formula	space group	system	theory	remark	electron affinity (EA) [eV]
PbBrI	R3m	sheet, 1 layer	HSE06@PBE	doubtful	3.6
CdTe$_2$Zn (110)	No. 122	t$_{film}$ = 8.9 Å	PW91	-	3.6
Sb$_2$Te$_3$	No. 166	two-dimensional crystal, 2L	r2SCAN	-	4.2
HfSe$_8$Sn$_3$	No. 10	two-dimensional crystal, 1-layer	PBE+D3(BJ)	-	5.7